Crystal  Symmetry  Method  Result
Na2LaPuO6  P21/c  r²SCAN+U  zz component of the Na electric-field-gradient tensor in its principal axis system -0.79 ×10²¹ V/m²; ηQ(Na) 0.34; unsigned quadrupole coupling constant (QCC) of Na 1.99 MHz; maximum sodium nuclear quadrupole resonance (NQR) frequency 1.01 MHz; zz component of the La electric-field-gradient tensor in its principal axis system -8.90 ×10²¹ V/m²; ηQ(La) 0.87
SrNi4As2  R-3m, #166  r²SCAN  zz component of the Sr electric-field-gradient tensor in its principal axis system -2.93 ×10²¹ V/m²; ηQ(Sr) 0.00; unsigned quadrupole coupling constant (QCC) of Sr 21.6 MHz; maximum strontium nuclear quadrupole resonance (NQR) frequency 3.60 MHz; zz component of the As electric-field-gradient tensor in its principal axis system -6.97 ×10²¹ V/m²; ηQ(As) 0.00